BaF$_{4}$Pb (space group R-3m) / SevenNet-l3i5 (machine-learned potential) (remark: without LO-TO splitting) / ω$_{max}$(Γ) 287 1/cm
CrFeZnTl (space group P4mm) / SevenNet-0 (machine-learned potential) (remark: not the ground state; without LO-TO splitting) / ω$_{max}$(Γ) 206 1/cm